Computed values

## rutile ruthenium dioxide
PW91 results
calculated electronic band gap: 0.00 eV
measured: band gap 0 eV (rutile, metallic, no gap)

## Ru2 Si3 W1 Zr3 in Amm2, +3% biaxial strain parallel to (001)
GGA-PBE results
calculated electronic band gap: 0.00 eV